Computed values

| compound | case | theory | remark | ΔEB(Ga 1s, initial state) with respect to the pristine-film Ga average [eV] | initial-state Ga 1s core-level binding energy shift relative to the same atom in the defect-free structure [eV] |
|---|---|---|---|---|---|
| amorphous InGaZnO4 | Ga atom (bonded to 4 O; 3.77 Å from the defect) at an O vacancy (charge +2; the missing O was bonded to 3 In and 1 Zn; nearest metals In at 2.2 Å, In at 2.4 Å, Zn at 2.5 Å, In at 2.5 Å and Zn at 3.1 Å) | r²SCAN | not checked against measurements; a learned potential made the glass; without the cell's charged background, about 0.2 eV higher per unit of positive charge; with the core hole its sign may differ | 0.44 | 0.35 |